First-principles data

HSE predicts that a neutral Te vacancy (V_Te) (site 2 of 2) in Cd5Se2Te3 [Imm2, No. 44] (30-atom supercell, elemental reference states) has a defect formation enthalpy ΔHf of 2.80 eV.

HSE predicts that Os incorporated on the Fe sublattice (Os_Fe) in FeK2C4O4 [Fddd, No. 70] (1 in every 4 substituted) has a calculated largest energy gap near the Fermi level of 3.979 eV and a calculated energy gap between occupied and unoccupied states of 3.979 eV.

DFT-LDA predicts that the (100) surface of Rb2TiCl4Br2 [I4/mmm] (3.6 Å film) has a calculated band-gap energy of 1.89 eV.

SOGGA gives the (110) surface of Pd2AuCu3 [P4/mmm] (6.4 Å film) a workfunction of 5.09 eV.